Relaxed structures from a DFT study of O on Si's site at the triple Shockley stacking fault (5,3) on (0001) in SiC (P63mc); 4H polytype

They can include metastable forms, forms that only their symmetry keeps from distorting, and reference structures, such as a clean host or a free molecule. Many lattices were held, and may come from another functional. Learned potentials proposed many of the starting structures, and made any amorphous part.

A periodic cell with the fault and a point defect at one site (144 C, 1 O and 143 Si atoms), relaxed in r2SCAN:
288
Lattice="9.2277 -5.3276 0 0 10.6552 0 -1.538 -0.8879 30.1988" pbc="T T T"
Si 4.616 -2.665 0.008
Si 7.691 -2.665 0.008
Si 0.001 -0.001 0.008
Si 3.078 -0.001 0.008
Si 6.154 -0.001 0.008
Si 1.54 2.663 0.008
Si 4.615 2.663 0.008
Si 7.691 2.663 0.008
Si 0.002 5.327 0.008
Si 3.077 5.326 0.008
Si 6.153 5.326 0.008
Si 1.54 7.99 0.009
C 4.615 -2.665 1.901
C 7.691 -2.665 1.9
C 0.001 -0.001 1.901
C 3.078 -0.001 1.9
C 6.153 -0.001 1.901
C 1.539 2.663 1.9
C 4.615 2.663 1.901
C 7.691 2.663 1.901
C 0.001 5.326 1.901
C 3.077 5.326 1.901
C 6.153 5.327 1.901
C 1.539 7.99 1.901
Si 6.153 -3.553 2.525
Si 1.54 -0.889 2.525
Si 4.615 -0.889 2.525
Si 7.691 -0.889 2.525
Si 0.002 1.775 2.525
Si 3.077 1.775 2.525
Si 6.153 1.775 2.525
Si 1.539 4.438 2.525
Si 4.615 4.439 2.525
Si 7.691 4.439 2.525
Si 0.001 7.102 2.525
Si 3.077 7.102 2.525
C 6.153 -3.553 4.411
C 1.539 -0.889 4.411
C 4.615 -0.889 4.411
C 7.691 -0.889 4.411
C 0.001 1.775 4.411
C 3.077 1.775 4.411
C 6.153 1.775 4.411
C 1.539 4.439 4.411
C 4.615 4.439 4.411
C 7.69 4.439 4.411
C 0.001 7.103 4.411
C 3.077 7.102 4.411
Si 7.691 -4.44 5.042
Si 3.077 -1.777 5.042
Si 6.153 -1.777 5.042
Si 1.539 0.887 5.042
Si 4.615 0.887 5.042
Si 7.691 0.887 5.042
Si 0.001 3.551 5.042
Si 3.077 3.551 5.042
Si 6.153 3.551 5.042
Si 1.539 6.215 5.042
Si 4.615 6.215 5.042
Si 0.001 8.879 5.041
C 7.69 -4.44 6.934
C 3.076 -1.777 6.934
C 6.152 -1.777 6.934
C 1.538 0.888 6.934
C 4.614 0.886 6.934
C 7.69 0.887 6.933
C 0 3.551 6.934
C 3.076 3.551 6.934
C 6.152 3.551 6.934
C 1.539 6.215 6.933
C 4.615 6.214 6.934
C 0 8.879 6.933
Si 6.152 -3.553 7.559
Si 1.539 -0.889 7.558
Si 4.614 -0.889 7.559
Si 7.69 -0.889 7.559
Si 0 1.776 7.559
Si 3.076 1.775 7.559
Si 6.151 1.774 7.558
Si 1.539 4.439 7.559
Si 4.614 4.438 7.559
Si 7.69 4.439 7.558
Si 0 7.103 7.556
Si 3.077 7.102 7.558
C 6.152 -3.552 9.446
C 1.538 -0.888 9.444
C 4.613 -0.889 9.446
C 7.689 -0.888 9.446
C 0 1.777 9.446
C 3.076 1.775 9.446
C 6.15 1.774 9.444
C 1.538 4.44 9.445
C 4.614 4.438 9.446
C 7.689 4.439 9.444
C 0 7.104 9.442
C 3.077 7.102 9.444
Si 4.613 -2.665 10.073
Si 7.689 -2.664 10.073
Si 0 0 10.069
Si 3.075 -0.001 10.072
Si 6.151 -0.001 10.073
Si 1.538 2.664 10.073
Si 4.614 2.663 10.073
Si 7.688 2.662 10.067
Si 0 5.329 10.07
Si 3.077 5.326 10.073
Si 6.152 5.327 10.072
Si 1.539 7.99 10.067
C 4.612 -2.664 11.962
C 7.688 -2.663 11.961
C -0.001 -0.001 11.956
C 3.074 0 11.961
C 6.15 -0.001 11.961
C 1.538 2.665 11.961
C 4.614 2.663 11.962
C 7.687 2.661 11.951
C -0.001 5.331 11.955
C 3.077 5.326 11.961
C 6.152 5.328 11.96
C 1.54 7.989 11.951
Si 7.691 -4.439 12.585
Si 3.073 -1.776 12.584
Si 6.149 -1.776 12.591
Si 1.536 0.889 12.585
Si 4.613 0.887 12.589
Si 7.688 0.887 12.584
Si -0.001 3.557 12.583
Si 3.077 3.552 12.591
Si 6.154 3.551 12.584
Si 1.539 6.214 12.584
Si 4.614 6.215 12.589
Si -0.001 8.873 12.566
C -0.001 8.863 14.443
C 7.693 -4.441 14.473
C 3.067 -1.775 14.477
C 6.145 -1.776 14.48
C 1.533 0.887 14.473
C 4.612 0.888 14.478
C 7.686 0.886 14.471
C -0.001 3.564 14.464
C 3.081 3.552 14.48
C 6.159 3.552 14.476
C 1.54 6.214 14.471
C 4.615 6.216 14.478
Si 6.154 -3.553 15.105
Si 1.512 -0.893 15.07
Si 4.602 -0.887 15.105
Si 7.686 -0.889 15.104
Si -0.001 1.782 15.101
Si 3.072 1.774 15.105
Si 6.152 1.775 15.101
Si 1.541 4.439 15.104
Si 4.625 4.441 15.105
Si 7.714 4.434 15.07
Si -0.001 7.092 15.094
Si 3.074 7.103 15.101
C 0 1.971 16.931
C 6.158 -3.551 16.992
C 1.415 -0.938 16.958
C 4.559 -0.886 16.992
C 7.666 -0.877 16.991
C 3.069 1.777 16.991
C 6.152 1.781 16.988
C 4.668 4.441 16.992
C 7.813 4.39 16.958
C 1.561 4.45 16.991
C -0.001 7.069 16.984
C 3.075 7.109 16.988
O -0.002 -0.312 17.4
Si 4.608 -2.665 17.624
Si 7.684 -2.66 17.631
Si 2.991 0.011 17.633
Si 6.124 0.005 17.623
Si 7.712 2.628 17.63
Si 1.542 2.668 17.631
Si 4.618 2.662 17.624
Si -0.001 5.308 17.622
Si 3.104 5.332 17.624
Si 6.235 5.339 17.633
Si 1.514 7.956 17.63
C 4.615 -2.667 19.516
C 7.686 -2.655 19.517
C 3.062 -0.002 19.516
C 6.143 0 19.514
C 1.542 2.673 19.517
C 4.613 2.661 19.516
C 7.691 2.655 19.516
C 0 5.325 19.516
C 3.084 5.328 19.515
C 6.165 5.326 19.517
C 1.537 7.983 19.516
C 0 0 19.719
Si 6.157 -3.551 20.143
Si 1.54 -0.898 20.149
Si 4.608 -0.89 20.137
Si 7.686 -0.885 20.141
Si 0 1.787 20.121
Si 3.07 1.776 20.143
Si 6.148 1.773 20.142
Si 1.542 4.442 20.141
Si 4.62 4.438 20.137
Si 7.687 4.429 20.15
Si 0 7.098 20.147
Si 3.079 7.1 20.143
C 6.153 -3.554 22.028
C 1.545 -0.898 22.045
C 4.613 -0.89 22.026
C 7.689 -0.886 22.028
C 0.001 1.783 22.032
C 3.076 1.774 22.028
C 6.151 1.773 22.029
C 1.54 4.442 22.028
C 4.616 4.437 22.026
C 7.684 4.43 22.045
C 0.001 7.101 22.032
C 3.078 7.101 22.029
Si 7.693 -4.441 22.653
Si 3.081 -1.782 22.662
Si 6.152 -1.777 22.653
Si 1.536 0.886 22.653
Si 4.613 0.885 22.655
Si 7.689 0.887 22.657
Si 6.148 3.546 22.662
Si 0.001 3.556 22.656
Si 3.077 3.551 22.653
Si 1.54 6.215 22.657
Si 4.616 6.213 22.655
Si 0.001 8.876 22.661
C 7.691 -4.441 24.542
C 3.079 -1.779 24.547
C 6.153 -1.777 24.541
C 1.539 0.886 24.542
C 4.614 0.886 24.542
C 7.69 0.887 24.543
C 6.15 3.548 24.547
C 0.001 3.553 24.543
C 3.077 3.55 24.541
C 1.54 6.214 24.543
C 4.616 6.213 24.542
C 0.001 8.877 24.547
Si 4.616 -2.666 25.175
Si 7.691 -2.665 25.172
Si 0.001 -0.001 25.174
Si 3.076 -0.002 25.173
Si 6.152 -0.002 25.173
Si 1.539 2.663 25.172
Si 4.613 2.661 25.175
Si 7.69 2.662 25.176
Si 0.001 5.328 25.174
Si 3.077 5.326 25.173
Si 6.153 5.326 25.173
Si 1.54 7.989 25.176
C 4.616 -2.666 27.067
C 7.691 -2.665 27.065
C 0.001 -0.001 27.066
C 3.077 -0.002 27.066
C 6.153 -0.001 27.066
C 1.539 2.663 27.065
C 4.614 2.662 27.067
C 7.691 2.662 27.067
C 0.001 5.327 27.066
C 3.077 5.326 27.066
C 6.153 5.326 27.066
C 1.54 7.99 27.067
Si 7.691 -4.441 27.69
Si 3.078 -1.777 27.69
Si 6.154 -1.777 27.69
Si 1.539 0.887 27.69
Si 4.615 0.886 27.69
Si 7.691 0.887 27.69
Si 0.001 3.551 27.689
Si 3.077 3.55 27.69
Si 6.153 3.55 27.69
Si 1.54 6.214 27.69
Si 4.616 6.214 27.69
Si 0.001 8.878 27.69
C 7.691 -4.441 29.576
C 3.078 -1.777 29.576
C 6.154 -1.777 29.576
C 1.54 0.887 29.576
C 4.615 0.887 29.576
C 7.691 0.887 29.576
C 0.002 3.551 29.576
C 3.077 3.551 29.576
C 6.153 3.551 29.576
C 1.54 6.214 29.576
C 4.615 6.214 29.576
C 0.002 8.878 29.576

A periodic cell with the fault and a point defect at one site (144 C, 1 O and 143 Si atoms), relaxed in r2SCAN:
288
Lattice="9.2277 -5.3276 0 0 10.6552 0 -1.538 -0.8879 30.1988" pbc="T T T"
Si 4.614 -2.663 0.009
Si 7.69 -2.663 0.009
Si 0 0.001 0.009
Si 3.076 0.001 0.009
Si 6.152 0.001 0.009
Si 1.538 2.664 0.009
Si 4.614 2.665 0.009
Si 7.69 2.665 0.009
Si 0 5.328 0.009
Si 3.076 5.328 0.009
Si 6.152 5.328 0.009
Si 1.538 7.992 0.009
C 4.614 -2.663 1.901
C 7.69 -2.663 1.902
C 0 0.001 1.901
C 3.076 0.001 1.901
C 6.152 0.001 1.901
C 1.538 2.664 1.902
C 4.614 2.665 1.902
C 7.69 2.664 1.901
C 0 5.327 1.901
C 3.076 5.328 1.901
C 6.152 5.329 1.901
C 1.538 7.992 1.901
Si 6.152 -3.551 2.526
Si 1.538 -0.888 2.524
Si 4.615 -0.887 2.525
Si 7.69 -0.887 2.526
Si 0 1.777 2.525
Si 3.076 1.777 2.525
Si 6.152 1.777 2.526
Si 1.538 4.44 2.525
Si 4.614 4.44 2.526
Si 7.689 4.44 2.525
Si 0 7.103 2.524
Si 3.076 7.103 2.524
C 6.152 -3.551 4.413
C 1.538 -0.888 4.41
C 4.615 -0.887 4.411
C 7.689 -0.888 4.412
C 0 1.777 4.411
C 3.076 1.777 4.411
C 6.152 1.776 4.413
C 1.538 4.44 4.412
C 4.614 4.44 4.412
C 7.689 4.44 4.411
C -0.001 7.103 4.409
C 3.077 7.103 4.41
Si 7.69 -4.439 5.043
Si 3.078 -1.777 5.038
Si 6.152 -1.776 5.044
Si 1.538 0.889 5.039
Si 4.614 0.888 5.043
Si 7.689 0.888 5.044
Si 0 3.553 5.043
Si 3.077 3.553 5.043
Si 6.152 3.552 5.044
Si 1.538 6.217 5.04
Si 4.615 6.215 5.044
Si -0.002 8.878 5.038
C 7.69 -4.439 6.936
C 3.079 -1.779 6.927
C 6.151 -1.776 6.938
C 1.538 0.887 6.93
C 4.613 0.888 6.936
C 7.688 0.887 6.937
C -0.001 3.554 6.936
C 3.077 3.554 6.936
C 6.153 3.552 6.938
C 1.538 6.219 6.931
C 4.616 6.214 6.937
C -0.003 8.876 6.927
Si 1.538 -0.895 7.538
Si 6.152 -3.552 7.564
Si 4.612 -0.888 7.558
Si 7.688 -0.888 7.565
Si 0.001 1.777 7.557
Si 3.074 1.777 7.557
Si 6.151 1.776 7.563
Si 1.538 4.445 7.556
Si 4.615 4.44 7.565
Si 7.692 4.44 7.558
Si -0.001 7.103 7.558
Si 3.077 7.103 7.558
C 1.538 -0.904 9.414
C 4.606 -0.888 9.449
C 0.004 1.775 9.444
C 3.072 1.775 9.445
C 7.697 4.44 9.449
C 1.538 4.451 9.438
C -0.003 7.102 9.446
C 3.079 7.101 9.446
C 6.154 -3.551 9.452
C 7.684 -0.888 9.455
C 6.149 1.776 9.452
C 4.619 4.44 9.455
Si 0.024 -0.006 10.041
Si 3.051 -0.006 10.041
Si 4.613 -2.664 10.076
Si 7.694 -2.665 10.079
Si 6.14 0.001 10.08
Si 1.538 2.666 10.07
Si 4.609 2.662 10.079
Si 7.69 2.663 10.076
Si -0.003 5.326 10.079
Si 3.079 5.326 10.079
Si 6.164 5.328 10.08
Si 1.538 7.98 10.068
C 0.122 -0.048 11.927
C 2.954 -0.048 11.926
C 1.538 2.86 11.9
C 4.613 -2.659 11.964
C 7.697 -2.662 11.968
C 6.097 0.002 11.967
C 4.606 2.665 11.968
C 7.69 2.669 11.964
C -0.022 5.337 11.968
C 3.097 5.337 11.968
C 6.207 5.33 11.968
C 1.538 7.958 11.959
O 1.538 0.578 12.364
Si 7.774 -4.428 12.603
Si 3.052 -1.81 12.599
Si 6.146 -1.776 12.596
Si 4.529 0.9 12.603
Si 7.661 0.892 12.596
Si -0.007 3.554 12.607
Si 3.082 3.554 12.607
Si 6.157 3.552 12.596
Si 1.538 6.196 12.594
Si 4.642 6.22 12.597
Si 0.023 8.845 12.599
C 7.705 -4.438 14.482
C 3.071 -1.782 14.479
C 6.149 -1.774 14.481
C 4.598 0.889 14.481
C 7.68 0.89 14.481
C -0.006 3.559 14.49
C 3.082 3.559 14.489
C 6.154 3.554 14.481
C 1.538 6.21 14.481
C 4.623 6.217 14.482
C 0.005 8.873 14.479
C 1.538 0.893 14.694
Si 6.159 -3.55 15.106
Si 1.538 -0.892 15.113
Si 4.606 -0.889 15.106
Si 7.685 -0.884 15.112
Si 0 1.788 15.116
Si 3.075 1.787 15.116
Si 6.144 1.778 15.106
Si 1.538 4.438 15.113
Si 4.618 4.443 15.112
Si 7.697 4.439 15.106
Si -0.001 7.099 15.108
Si 3.077 7.099 15.108
C 6.154 -3.55 16.994
C 1.538 -0.898 17.01
C 4.611 -0.887 16.993
C 7.686 -0.885 16.998
C -0.007 1.785 17.015
C 3.083 1.785 17.014
C 6.149 1.778 16.994
C 1.538 4.44 16.999
C 4.617 4.443 16.998
C 7.692 4.441 16.993
C -0.001 7.101 16.995
C 3.076 7.101 16.995
Si 4.613 -2.663 17.625
Si 7.685 -2.658 17.635
Si 0.002 0.002 17.629
Si 3.073 0.002 17.629
Si 6.148 0.003 17.627
Si 1.538 2.665 17.634
Si 4.618 2.669 17.635
Si 7.69 2.664 17.625
Si -0.002 5.327 17.629
Si 3.077 5.327 17.628
Si 6.155 5.33 17.627
Si 1.538 7.986 17.632
C 4.613 -2.663 19.519
C 7.687 -2.66 19.526
C 0 0.001 19.522
C 3.076 0.001 19.522
C 6.15 0.003 19.52
C 1.538 2.666 19.525
C 4.617 2.668 19.526
C 7.69 2.665 19.519
C -0.001 5.328 19.521
C 3.077 5.328 19.521
C 6.153 5.33 19.52
C 1.538 7.989 19.524
Si 6.151 -3.55 20.146
Si 1.538 -0.888 20.145
Si 4.613 -0.886 20.145
Si 7.688 -0.885 20.147
Si -0.001 1.778 20.146
Si 3.077 1.778 20.146
Si 6.153 1.778 20.146
Si 1.538 4.441 20.146
Si 4.616 4.442 20.147
Si 7.69 4.441 20.145
Si -0.001 7.104 20.146
Si 3.076 7.104 20.146
C 6.151 -3.551 22.033
C 1.538 -0.887 22.032
C 4.614 -0.887 22.032
C 7.689 -0.886 22.033
C -0.001 1.777 22.033
C 3.076 1.777 22.033
C 6.153 1.777 22.033
C 1.538 4.442 22.033
C 4.614 4.442 22.033
C 7.69 4.441 22.032
C -0.001 7.105 22.032
C 3.077 7.105 22.033
Si 7.689 -4.439 22.658
Si 3.076 -1.774 22.658
Si 6.152 -1.774 22.658
Si 1.538 0.889 22.658
Si 4.614 0.889 22.658
Si 7.69 0.889 22.659
Si 0 3.553 22.658
Si 3.076 3.553 22.658
Si 6.152 3.553 22.658
Si 1.538 6.217 22.658
Si 4.614 6.217 22.659
Si 0 8.881 22.658
C 7.689 -4.439 24.545
C 3.076 -1.775 24.545
C 6.151 -1.775 24.545
C 1.537 0.889 24.544
C 4.614 0.889 24.545
C 7.689 0.889 24.546
C 0 3.553 24.545
C 3.076 3.553 24.545
C 6.151 3.553 24.545
C 1.538 6.217 24.545
C 4.613 6.217 24.546
C -0.001 8.88 24.545
Si 4.613 -2.663 25.175
Si 7.689 -2.663 25.175
Si 0 0.001 25.175
Si 3.075 0.001 25.175
Si 6.152 0.001 25.175
Si 1.538 2.665 25.175
Si 4.613 2.665 25.175
Si 7.689 2.665 25.176
Si 0 5.329 25.175
Si 3.075 5.329 25.175
Si 6.151 5.329 25.175
Si 1.538 7.993 25.175
C 4.614 -2.663 27.068
C 7.69 -2.663 27.067
C 0 0.001 27.067
C 3.076 0.001 27.067
C 6.152 0.001 27.068
C 1.538 2.665 27.067
C 4.614 2.665 27.067
C 7.689 2.665 27.068
C 0 5.329 27.068
C 3.076 5.329 27.068
C 6.152 5.328 27.068
C 1.538 7.992 27.068
Si 7.69 -4.439 27.691
Si 3.076 -1.775 27.691
Si 6.152 -1.775 27.691
Si 1.538 0.889 27.691
Si 4.614 0.889 27.691
Si 7.69 0.889 27.691
Si 0 3.553 27.691
Si 3.076 3.553 27.691
Si 6.152 3.553 27.691
Si 1.538 6.217 27.691
Si 4.614 6.216 27.691
Si 0 8.88 27.691
C 7.69 -4.439 29.577
C 3.076 -1.775 29.577
C 6.152 -1.775 29.577
C 1.538 0.889 29.577
C 4.614 0.889 29.577
C 7.69 0.889 29.577
C 0 3.552 29.577
C 3.076 3.552 29.577
C 6.152 3.553 29.577
C 1.538 6.216 29.577
C 4.614 6.216 29.577
C 0 8.88 29.577

A periodic cell with the fault and a point defect at one site (144 C, 1 O and 143 Si atoms), relaxed in r2SCAN:
288
Lattice="9.2277 -5.3276 0 0 10.6552 0 -1.538 -0.8879 30.1988" pbc="T T T"
Si 7.683 -2.662 0.008
Si 3.069 0.001 0.007
Si 6.145 0.001 0.008
Si 9.221 0.001 0.008
Si 1.531 2.665 0.008
Si 4.607 2.666 0.007
Si 7.683 2.665 0.007
Si 3.069 5.33 0.008
Si 6.145 5.33 0.008
Si 9.221 5.329 0.008
Si 1.531 7.993 0.008
Si 4.607 7.993 0.007
C 4.603 -2.659 1.9
C 7.678 -2.66 1.901
C -0.011 0.004 1.901
C 3.065 0.004 1.9
C 6.14 0.004 1.9
C 1.527 2.668 1.9
C 4.602 2.668 1.9
C 7.678 2.668 1.9
C -0.012 5.331 1.902
C 3.064 5.332 1.9
C 6.14 5.333 1.901
C 1.526 7.995 1.9
Si 6.139 -3.546 2.528
Si 1.526 -0.884 2.526
Si 4.602 -0.883 2.527
Si 7.676 -0.884 2.528
Si -0.012 1.78 2.526
Si 3.064 1.78 2.526
Si 6.139 1.78 2.526
Si 1.526 4.444 2.526
Si 4.601 4.444 2.526
Si 7.677 4.444 2.526
Si -0.013 7.108 2.526
Si 3.064 7.109 2.526
C 6.134 -3.542 4.415
C 1.522 -0.881 4.413
C 4.596 -0.88 4.414
C 7.67 -0.882 4.415
C -0.016 1.782 4.412
C 3.06 1.781 4.413
C 6.134 1.781 4.413
C 1.522 4.446 4.412
C 4.597 4.446 4.412
C 7.673 4.446 4.412
C -0.017 7.111 4.412
C 3.06 7.112 4.413
Si 7.671 -4.432 5.043
Si 3.059 -1.767 5.049
Si 1.521 0.894 5.046
Si 4.596 0.894 5.049
Si 7.672 0.895 5.046
Si -0.019 3.559 5.043
Si 3.059 3.557 5.045
Si 6.133 3.557 5.043
Si 1.521 6.224 5.042
Si 4.596 6.222 5.046
Si -0.016 8.887 5.045
Si 6.13 -1.766 5.053
C 7.666 -4.429 6.933
C 3.054 -1.765 6.944
C 1.516 0.897 6.939
C 4.591 0.897 6.944
C 7.669 0.898 6.938
C -0.024 3.562 6.933
C 3.053 3.557 6.938
C 6.128 3.558 6.933
C 1.518 6.229 6.932
C 4.592 6.223 6.938
C -0.019 8.891 6.938
C 6.121 -1.761 6.952
Si 6.128 -3.542 7.565
Si 1.518 -0.876 7.57
Si 4.579 -0.871 7.588
Si 7.666 -0.877 7.565
Si -0.025 1.787 7.557
Si 3.053 1.782 7.57
Si 6.13 1.785 7.565
Si 4.591 4.446 7.563
Si 7.664 4.448 7.554
Si 1.515 4.452 7.553
Si -0.02 7.116 7.562
Si 3.055 7.113 7.565
C -0.026 1.788 9.438
C 4.589 4.446 9.449
C 7.655 4.447 9.433
C 1.512 4.461 9.433
C -0.021 7.117 9.449
C 6.125 -3.539 9.451
C 1.511 -0.874 9.462
C 4.563 -0.862 9.499
C 7.662 -0.876 9.451
C 3.048 1.787 9.462
C 6.129 1.784 9.451
C 3.054 7.114 9.451
Si 4.587 -2.652 10.086
Si 7.667 -2.654 10.074
Si -0.027 0.016 10.065
Si 3.004 0.038 10.142
Si 6.125 0.012 10.087
Si 1.508 2.674 10.065
Si 4.593 2.671 10.082
Si 7.668 2.675 10.076
Si -0.023 5.34 10.073
Si 3.053 5.336 10.076
Si 6.127 5.336 10.074
Si 1.518 8.001 10.082
C -0.183 -0.093 11.887
C 1.525 2.863 11.888
C 4.599 -2.654 11.971
C 7.67 -2.655 11.96
C 6.133 0.003 11.971
C 4.606 2.667 11.97
C 7.671 2.658 11.963
C -0.022 5.344 11.959
C 3.069 5.342 11.963
C 6.124 5.334 11.959
C 1.528 7.991 11.97
C 3.048 0.012 12.105
Si 7.676 -4.429 12.58
Si 3.061 -1.8 12.625
Si 6.14 -1.772 12.591
Si 4.624 0.908 12.625
Si 7.676 0.892 12.591
Si -0.018 3.554 12.58
Si 3.073 3.555 12.589
Si 6.146 3.558 12.588
Si 1.527 6.212 12.588
Si 4.601 6.221 12.591
Si -0.007 8.876 12.589
O 1.809 0.729 12.821
C 1.651 0.819 14.411
C 7.706 -4.45 14.461
C 3.098 -1.812 14.497
C 6.164 -1.786 14.477
C 4.654 0.883 14.497
C 7.707 0.876 14.478
C 0.015 3.538 14.461
C 3.092 3.542 14.475
C 6.167 3.544 14.477
C 1.55 6.201 14.477
C 4.63 6.202 14.478
C 0.013 8.866 14.474
Si 0.044 1.748 15.018
Si 6.17 -3.563 15.098
Si 1.564 -0.935 15.096
Si 4.633 -0.901 15.109
Si 7.706 -0.903 15.098
Si 3.128 1.772 15.097
Si 6.182 1.771 15.112
Si 1.552 4.425 15.096
Si 4.631 4.429 15.102
Si 7.707 4.432 15.096
Si 0.015 7.09 15.102
Si 3.093 7.075 15.112
C 0.042 1.749 16.936
C 6.172 -3.565 16.983
C 1.557 -0.901 16.982
C 4.632 -0.901 16.992
C 7.71 -0.902 16.983
C 3.094 1.762 16.982
C 6.174 1.765 16.995
C 1.554 4.427 16.984
C 4.63 4.427 16.989
C 7.707 4.429 16.984
C 0.017 7.092 16.989
C 3.094 7.086 16.995
Si 4.634 -2.678 17.62
Si 7.72 -2.684 17.594
Si 0.02 -0.013 17.606
Si 3.094 -0.013 17.617
Si 6.172 -0.014 17.62
Si 1.557 2.649 17.606
Si 4.633 2.652 17.62
Si 7.709 2.655 17.622
Si 0.018 5.316 17.617
Si 3.092 5.312 17.622
Si 6.169 5.315 17.617
Si 1.555 7.977 17.62
C 4.63 -2.675 19.511
C 7.712 -2.678 19.494
C 0.015 -0.008 19.502
C 3.09 -0.01 19.509
C 6.168 -0.011 19.511
C 1.551 2.652 19.502
C 4.627 2.653 19.511
C 7.705 2.655 19.513
C 0.015 5.319 19.509
C 3.089 5.316 19.513
C 6.166 5.317 19.509
C 1.553 7.983 19.511
Si 6.17 -3.562 20.13
Si 1.551 -0.896 20.134
Si 4.628 -0.898 20.135
Si 7.706 -0.901 20.13
Si 0.016 1.765 20.132
Si 3.088 1.766 20.134
Si 6.166 1.766 20.136
Si 1.55 4.428 20.134
Si 4.627 4.429 20.136
Si 7.705 4.432 20.134
Si 0.014 7.094 20.136
Si 3.09 7.094 20.136
C 6.164 -3.558 22.019
C 1.547 -0.895 22.021
C 4.623 -0.895 22.022
C 7.7 -0.897 22.019
C 0.01 1.769 22.02
C 3.085 1.769 22.021
C 6.162 1.769 22.023
C 1.547 4.431 22.021
C 4.624 4.433 22.023
C 7.7 4.433 22.021
C 0.01 7.096 22.023
C 3.086 7.096 22.022
Si 7.699 -4.446 22.649
Si 3.085 -1.782 22.649
Si 6.161 -1.783 22.648
Si 1.547 0.881 22.649
Si 4.623 0.881 22.649
Si 7.699 0.88 22.649
Si 0.009 3.544 22.649
Si 3.085 3.545 22.649
Si 6.162 3.545 22.65
Si 1.547 6.208 22.649
Si 4.624 6.21 22.648
Si 0.009 8.873 22.65
C 7.695 -4.444 24.536
C 3.08 -1.78 24.536
C 6.157 -1.78 24.535
C 1.543 0.883 24.536
C 4.618 0.884 24.536
C 7.695 0.882 24.536
C 0.005 3.547 24.536
C 3.081 3.547 24.536
C 6.157 3.547 24.536
C 1.543 6.21 24.536
C 4.62 6.211 24.536
C 0.005 8.875 24.537
Si 4.618 -2.668 25.168
Si 7.693 -2.668 25.169
Si 0.004 -0.004 25.169
Si 3.08 -0.004 25.168
Si 6.156 -0.004 25.168
Si 1.542 2.66 25.169
Si 4.618 2.66 25.169
Si 7.694 2.659 25.168
Si 0.004 5.323 25.169
Si 3.081 5.324 25.168
Si 6.156 5.324 25.169
Si 1.542 7.987 25.169
C 4.613 -2.665 27.061
C 7.689 -2.665 27.062
C 0 -0.002 27.062
C 3.075 -0.002 27.061
C 6.151 -0.002 27.061
C 1.537 2.662 27.062
C 4.614 2.662 27.062
C 7.689 2.662 27.061
C -0.001 5.326 27.062
C 3.076 5.326 27.061
C 6.151 5.326 27.062
C 1.537 7.99 27.061
Si 7.689 -4.441 27.687
Si 3.075 -1.777 27.686
Si 6.15 -1.777 27.687
Si 1.537 0.887 27.687
Si 4.612 0.887 27.687
Si 7.688 0.887 27.687
Si -0.001 3.551 27.688
Si 3.075 3.551 27.687
Si 6.151 3.551 27.687
Si 1.537 6.214 27.687
Si 4.613 6.215 27.687
Si -0.001 8.878 27.687
C 7.684 -4.439 29.574
C 3.07 -1.775 29.573
C 6.146 -1.775 29.574
C 1.532 0.889 29.574
C 4.608 0.889 29.573
C 7.684 0.889 29.574
C -0.006 3.553 29.574
C 3.07 3.553 29.574
C 6.146 3.553 29.574
C 1.532 6.217 29.574
C 4.608 6.217 29.574
C -0.006 8.88 29.573
